Calculated properties

r²SCAN molecular dynamics gives the recoil ejection of HfF5 from the surface of initially bare amorphous HfO2, then modified (O replaced by 2 F: 5.0 per nm²) (kick along the outward normal to the group HfF5 as a whole with ligands that it shared with its neighbours, which has 1 Hf-F and 4 F-Hf bonds to the surface and whose Hf lies 1.87 Å below the highest atom, 1.19 nm² cell at 0 K, one trajectory after a recoil of 13.05 eV) (remark: a learned potential made the glass) a magnetic moment within the HfF5's atomic spheres (at 158.9 fs) of 0.00 μB, a magnetic moment within the HfF5's atomic spheres (at 187.05 fs) of 0.00 μB and a magnetic moment within the HfF5's atomic spheres (at 214.05 fs) of 0.00 μB.